formula  symmetry  functional  remark  total magnetic moment per atom [μB/atom]
TaPtAl  P63/mmc, #194  DFT (r2SCAN)  -  0.00
Zn2GaPN4  Pc, #7  DFT (r2SCAN)  -  0.00
CsBa2AlO4  P213, #198  DFT (r2SCAN)  -  0.00
Ca8In2O11  Cmcm  r2SCANh  -  0.00
Hg3Te2S  P-4m2, #115  r2SCAN+rVV10  -  0.00
Be2GaGe2N5  P21, #4  DFT (r2SCAN)  -  0.00
LiTmHfSe4  P4122, #91  r2SCAN+rVV10  4f moments left out  0.00
CsMgScS3  Cmcm  r2SCAN+rVV10  -  0.00
VNi2Bi  I4/mmm, #139  DFT (r2SCAN)  -  0.00
ThHf2ZrN4  R-3m, #166  DFT (r2SCAN)  -  0.00
Li2ZnGe5  I-42d, #122  r2SCAN+rVV10  -  0.00
CuAu11  Cmcm, #63  DFT (r2SCAN)  -  0.00
HfGe2N4  P-3m1, #164  DFT (r2SCAN)  -  0.00
Cd2SiAs2Br2  I-42d, #122  r2SCAN+rVV10  -  0.00
2H-copper scandium oxide  -  r2SCAN+U  -  0.00
CsNbWN4  R-3m  r2SCAN+rVV10  -  0.00
Ba2MnO3  C2/c, #15  r2SCAN+U  -  0.00
AuGa  Pnma, #62  DFT (r2SCAN)  -  0.00
Sn3WO6  R3, #146  rev-vdW-DF2  -  0.00
WNi9Zn2  I4/mmm, #139  DFT (r2SCAN)  the magnetic order is undecided  0.00
V2Ru3Ir3  P-6m2, #187  DFT (r2SCAN)  -  0.00
Ge2V2O7  C2/c  r2SCAN+U  -  0.00
Zr15N16  Im-3m, #229  DFT (r2SCAN)  -  0.00
CeGaO3 (cerium gallate)  Pnma, #62  r2SCAN+U  the magnetic order is undecided  0.20
Ti21Mo7N30  P-31m, #162  DFT (r2SCAN)  the magnetic order is undecided  0.02
Zr5CN4  R-3m, #166  DFT (LDA)  -  0.00
Cu2HgSnTe2Se2  C2, #5  r2SCAN+rVV10  -  0.00
Nb3Ir4Ga  I4/mmm  BEEF-vdW  -  0.00
NiBi4  P4/nbm, #125  r2SCAN+rVV10  -  0.00
Li7AgCo8C32O32  Cm, #8  DFT (r2SCAN)  -  0.00
Bi2HfO4S  P4/mmm, #123  DFT (r2SCAN)  -  0.00
Y3Si  P42/n, #86  DFT (r2SCAN)  -  0.00